Computed values

H-terminated Si(100)-(2×1) (one H per dimer atom), band of the bend of SiH bonded to Ru and three Si (the lower in wavenumber of 2 such; one mode per cell) at the reacting site after the step Si-H* + RuCp2 → Si-Ru(C5H5)* + CpH, 1.2 nm² surface cell by r2SCAN+rVV10 (remark: not checked against measurements; this method's intensities are noisy on Si and Ge, and weak ones by twofold or more; the product may have lower forms) -> integrated IR absorption intensity per cell, polarised along the surface normal 0.9 km/mol
amorphous indium gallium zinc oxide with an atomic ratio of In:Ga:Zn = 4:2:3, O atom (bonded to 1 In, 1 Ga and 1 Zn; 3.92 Å from the defect) at interstitial H (charge -1; as a hydroxyl; nearest metals Zn at 2.3 Å, Zn at 2.3 Å, Zn at 2.5 Å, In at 2.7 Å and In at 3.1 Å) by r2SCAN (remark: not checked against measurements; a learned potential made the glass; it may ionize in a larger cell; metals trap two of the electrons, and in HSE06 such forms are almost never as stable as charge +1; without the cell's charged background, about 0.2 eV higher per unit of positive charge; with the core hole its sign may differ) -> initial-state ΔBE(O 1s) vs. the O mean in the defect-free film -0.58 eV, O 1s binding energy shift without final-state effects, relative to the same atom in the absence of the defect -0.23 eV